First-principles data

Within DFT-r2SCAN, α-Ga2O3 (R-3c) containing 1.3×10²¹ cm⁻³ substitutional Nb on Ga sites (3.12% site fraction) (periodic dopants in the neutral charge state, lattice vectors of the r2SCAN-relaxed undoped host, spin-orbit effects omitted) (remark: not checked against measurements; dopant states pin the Fermi level, so the carrier count is an estimate) is found to have a band-center energy of the second-lowest Nb d level in the majority-spin conduction band, referenced to the VBM of 4.85 eV, a lower edge of the second-lowest majority-spin Nb d resonance in the conduction band relative to the valence band maximum of 4.81 eV, a second-lowest majority-spin Nb d CB-level top, E − E_VBM of 4.86 eV, an occupation of the second-lowest majority-spin Nb d level in the CB of 0.0 % and a localisation on Nb of the next-to-lowest majority-spin Nb d level in the conduction band of 80 %.